Simulation summary

Task: estimate the r2SCAN result for an O atom (bonded to 2 In and 1 Ga; 3.69 Å from the defect) at interstitial H (charge +1; as a hydroxyl; nearest metals In at 2.6 Å, In at 2.6 Å, Zn at 3.7 Å, Zn at 3.7 Å and Zn at 3.8 Å) in InGaZnO4 (amorphous, low density, 4.75 g/cm³) (remark: not checked against measurements; a learned potential made the glass; without the cell's charged background, about 0.2 eV higher per unit of positive charge; with the core hole its sign may differ).
Answer: initial-state ΔBE(O 1s) vs. the O mean in the defect-free film 0.66 eV and change in the atom's initial-state O 1s binding energy on introducing the defect 0.20 eV